| Crystal | Space group | Theory | Result |
|---|---|---|---|
| Li1 Ni1 Pb1 Sc1 | F-43m, no. 216 | r2SCAN | electrons per atom (filled shells, Pb 6p) 3.6; band centre from the valence band top (filled shells, Pb 6p) -3.03 eV |
| O6 Pt1 Sn1 Sr2 | P2<sub>1</sub>/c, no. 14 | r2SCAN | electrons per atom (filled shells, O 2p) 5.1; band centre from the valence band top (filled shells, O 2p) -2.98 eV |
| Ga1 Mg4 Rh5 | P4/mmm, no. 123 | r2SCAN | electrons per atom (filled shells, Rh 4d) 8.7; band centre from the Fermi level (filled shells, Rh 4d) -1.91 eV; electrons per atom (filled shells, Ga 4s) 1.1; band centre from the Fermi level (filled shells, Ga 4s) -7.17 eV; electrons per atom (filled shells, Ga 4p) 2.2; band centre from the Fermi level (filled shells, Ga 4p) -3.74 eV |
| Ge1 S4 Sn2 | Cm, no. 8 | r2SCAN+rVV10 | electrons per atom (filled shells, S 3p) 4.6; band centre from the valence band top (filled shells, S 3p) -3.79 eV |
| ordered Hf<sub>0.5</sub>Zr<sub>0.5</sub>Pd | Pmc2<sub>1</sub>, no. 26 | r2SCAN | electrons per atom (filled shells, Hf 5d) 2.9; band centre from the Fermi level (filled shells, Hf 5d) -2.49 eV; electrons per atom (filled shells, Zr 4d) 2.9; band centre from the Fermi level (filled shells, Zr 4d) -2.39 eV; electrons per atom (filled shells, Pd 4d) 9.1; band centre from the Fermi level (filled shells, Pd 4d) -4.14 eV |
| Al1 La3 Si2 | Pnma, no. 62 | r2SCAN | electrons per atom (filled shells, La 5d) 2.2; band centre from the Fermi level (filled shells, La 5d) -1.63 eV; electrons per atom (filled shells, La 4f) 0.1; band centre from the Fermi level (filled shells, La 4f) -1.36 eV; electrons per atom (filled shells, Al 3p) 2.0; band centre from the Fermi level (filled shells, Al 3p) -2.99 eV |
| C11H11CdNO5 | P-1 | r2SCAN+rVV10 | electrons per atom (filled shells, N 2p) 2.9; band centre from the valence band top (filled shells, N 2p) -3.98 eV; electrons per atom (filled shells, H 1s) 0.7; band centre from the valence band top (filled shells, H 1s) -4.93 eV; electrons per atom (filled shells, Cd 4d) 10; band centre from the valence band top (filled shells, Cd 4d) -6.04 eV |
| TaMnGe | P-62m | r2SCAN | electrons per atom (filled shells, Ge 4p) 3.2; band centre from the Fermi level (filled shells, Ge 4p) -4.09 eV |
| Ge2 Pt1 Se3 Y6 | C2/m, no. 12 | r2SCAN+rVV10 | electrons per atom (filled shells, Y 4d) 2.0; band centre from the Fermi level (filled shells, Y 4d) -2.93 eV; electrons per atom (filled shells, Pt 5d) 9.0; band centre from the Fermi level (filled shells, Pt 5d) -3.60 eV; electrons per atom (filled shells, Ge 4s) 1.4; band centre from the Fermi level (filled shells, Ge 4s) -8.16 eV |
| Nd7 Pt3 | P6<sub>3</sub>mc, no. 186 | r2SCAN | electrons per atom (filled shells, Nd 5d) 2.2; band centre from the Fermi level (filled shells, Nd 5d) -1.67 eV; electrons per atom (filled shells, Pt 5d) 8.9; band centre from the Fermi level (filled shells, Pt 5d) -3.61 eV |
| Ca2Ni12Si7 | P-6 | r2SCAN | electrons per atom (filled shells, Ni 3d) 8.9; band centre from the Fermi level (filled shells, Ni 3d) -2.35 eV; electrons per atom (filled shells, Si 3p) 3.2; band centre from the Fermi level (filled shells, Si 3p) -4.06 eV |
| Ba5In3 | P4/ncc | r2SCAN | electrons per atom (filled shells, Ba 5p) 6.0; band centre from the Fermi level (filled shells, Ba 5p) -14.35 eV; electrons per atom (filled shells, In 5s) 1.6; band centre from the Fermi level (filled shells, In 5s) -4.90 eV; electrons per atom (filled shells, In 5p) 3.1; band centre from the Fermi level (filled shells, In 5p) -0.81 eV |
| C1 P1 Zr3 | Cmcm, no. 63 | r2SCAN | electrons per atom (filled shells, Zr 4d) 3.0; band centre from the Fermi level (filled shells, Zr 4d) -2.32 eV; electrons per atom (filled shells, C 2p) 3.3; band centre from the Fermi level (filled shells, C 2p) -3.05 eV; electrons per atom (filled shells, P 3p) 3.8; band centre from the Fermi level (filled shells, P 3p) -3.85 eV |
| Ga2 Ni1 Rh4 Zn1 | P4/mmm, no. 123 | r2SCAN | electrons per atom (filled shells, Ga 4s) 1.2; band centre from the Fermi level (filled shells, Ga 4s) -7.47 eV; electrons per atom (filled shells, Ga 4p) 2.3; band centre from the Fermi level (filled shells, Ga 4p) -4.08 eV |
| RbPbLaCl6 | P-31c | r2SCAN+rVV10 | electrons per atom (filled shells, La 4f) 0.2; band centre from the valence band top (filled shells, La 4f) -1.08 eV; electrons per atom (filled shells, Cl 3p) 5.5; band centre from the valence band top (filled shells, Cl 3p) -1.40 eV |
| Ag3 Mg2 Sr1 | P6/mmm, no. 191 | r2SCAN | electrons per atom (filled shells, Ag 4d) 9.9; band centre from the Fermi level (filled shells, Ag 4d) -5.06 eV |
| Ac1 Ce2 K3 S6 | C2/m, no. 12 | r2SCAN+rVV10 | electrons per atom (filled shells, Ac 5f) 0.4; band centre from the valence band top (filled shells, Ac 5f) -2.72 eV; electrons per atom (filled shells, S 3p) 4.8; band centre from the valence band top (filled shells, S 3p) -2.93 eV |
| Gd2IrO6 | P212121 | r2SCAN | electrons per atom (filled shells, O 2p) 4.8; band centre from the valence band top (filled shells, O 2p) -2.78 eV |
| Ag1 Ca2 Pd3 Sn4 | P-4m2, no. 115 | r2SCAN | electrons per atom (filled shells, Pd 4d) 9.4; band centre from the Fermi level (filled shells, Pd 4d) -3.36 eV; electrons per atom (filled shells, Ag 4d) 9.8; band centre from the Fermi level (filled shells, Ag 4d) -5.37 eV; electrons per atom (filled shells, Sn 5s) 1.5; band centre from the Fermi level (filled shells, Sn 5s) -7.59 eV |
| H4 I2 K1 N1 | I4<sub>1</sub>/amd, no. 141 | r2SCAN | electrons per atom (filled shells, K 3p) 6.0; band centre from the valence band top (filled shells, K 3p) -12.39 eV; electrons per atom (filled shells, N 2p) 4.2; band centre from the valence band top (filled shells, N 2p) -8.44 eV; electrons per atom (filled shells, H 1s) 0.5; band centre from the valence band top (filled shells, H 1s) -8.44 eV |
| In1 K3 O3 | P-1, no. 2 | r2SCAN | electrons per atom (filled shells, K 3p) 6.0; band centre from the valence band top (filled shells, K 3p) -12.34 eV; electrons per atom (filled shells, In 5s) 0.7; band centre from the valence band top (filled shells, In 5s) -4.08 eV; electrons per atom (filled shells, In 5p) 0.8; band centre from the valence band top (filled shells, In 5p) -1.65 eV |
| Cs6 I8 Pb1 | R-3, no. 148 | r2SCAN+rVV10 | electrons per atom (filled shells, Cs 5p) 6.0; band centre from the valence band top (filled shells, Cs 5p) -7.18 eV; electrons per atom (filled shells, Pb 6s) 2.0; band centre from the valence band top (filled shells, Pb 6s) -6.50 eV; electrons per atom (filled shells, Pb 6p) 1.6; electrons per atom (filled shells, I 5p) 5.6 |
| Fe1 Li6 O4 | P4<sub>2</sub>/nmc, no. 137 | r2SCAN+U | electrons per atom (filled shells, Fe 3d) 6.2; band centre from the valence band top (filled shells, Fe 3d) -3.74 eV; electrons per atom (filled shells, O 2p) 5.4; band centre from the valence band top (filled shells, O 2p) -3.79 eV |
| Al1 La1 Si1 | P-6m2, no. 187 | r2SCAN | electrons per atom (filled shells, Si 3p) 3.0; band centre from the Fermi level (filled shells, Si 3p) -3.27 eV |
| C<sub>10</sub>H<sub>18</sub>FN<sub>7</sub>STe | P-1, no. 2 | r2SCAN+rVV10 | electrons per atom (filled shells, Te 5s) 1.7; band centre from the valence band top (filled shells, Te 5s) -9.04 eV; electrons per atom (filled shells, Te 5p) 2.9; band centre from the valence band top (filled shells, Te 5p) -2.32 eV; electrons per atom (filled shells, S 3p) 2.7; band centre from the valence band top (filled shells, S 3p) -5.74 eV |
| C<sub>5</sub>H<sub>3</sub>N<sub>3</sub>O<sub>2</sub> | P2<sub>1</sub>/c, no. 14 | r2SCAN+rVV10 | electrons per atom (filled shells, C 2p) 2.2; band centre from the valence band top (filled shells, C 2p) -5.59 eV; electrons per atom (filled shells, H 1s) 0.5; band centre from the valence band top (filled shells, H 1s) -7.21 eV; electrons per atom (filled shells, O 2p) 4.6; band centre from the valence band top (filled shells, O 2p) -3.09 eV |
| Cl5 La3 O10 Te4 | P-1, no. 2 | r2SCAN | electrons per atom (filled shells, Te 5p) 1.9; band centre from the valence band top (filled shells, Te 5p) -4.02 eV; electrons per atom (filled shells, Cl 3p) 5.5; band centre from the valence band top (filled shells, Cl 3p) -1.47 eV; electrons per atom (filled shells, O 2p) 4.9; band centre from the valence band top (filled shells, O 2p) -2.45 eV |
| C15H16ClNO2S | P-1 | r2SCAN+rVV10 | electrons per atom (filled shells, C 2p) 2.9; band centre from the valence band top (filled shells, C 2p) -4.38 eV; electrons per atom (filled shells, H 1s) 0.7; band centre from the valence band top (filled shells, H 1s) -5.07 eV; electrons per atom (filled shells, O 2p) 4.8; band centre from the valence band top (filled shells, O 2p) -3.51 eV |
| NaBaBS3 | C2/m | r2SCAN | electrons per atom (filled shells, Ba 5p) 6.0; band centre from the valence band top (filled shells, Ba 5p) -12.28 eV; electrons per atom (filled shells, B 2p) 2.3; electrons per atom (filled shells, S 3p) 4.9; band centre from the valence band top (filled shells, S 3p) -2.09 eV |
| Au1 Nb2 Sn1 | P4/mmm, no. 123 | r2SCAN | electrons per atom (filled shells, Nb 4d) 4.4; band centre from the Fermi level (filled shells, Nb 4d) -2.29 eV; electrons per atom (filled shells, Au 5d) 9.5; band centre from the Fermi level (filled shells, Au 5d) -5.57 eV; electrons per atom (filled shells, Sn 5s) 1.3; band centre from the Fermi level (filled shells, Sn 5s) -8.78 eV |
| La2SnSb4 | P-4m2 | r2SCAN+rVV10 | electrons per atom (filled shells, Sn 5p) 2.3; electrons per atom (filled shells, Sb 5s) 1.6; band centre from the Fermi level (filled shells, Sb 5s) -9.34 eV; electrons per atom (filled shells, Sb 5p) 3.4; band centre from the Fermi level (filled shells, Sb 5p) -2.67 eV |
| KNiIO<sub>6</sub> (potassium nickel(IV) periodate) | P312, no. 149 | r2SCAN | electrons per atom (filled shells, K 3p) 6.0; band centre from the valence band top (filled shells, K 3p) -10.57 eV; electrons per atom (filled shells, Ni 3d) 8.0; band centre from the valence band top (filled shells, Ni 3d) -2.64 eV; electrons per atom (filled shells, I 5p) 1.4; band centre from the valence band top (filled shells, I 5p) -6.07 eV |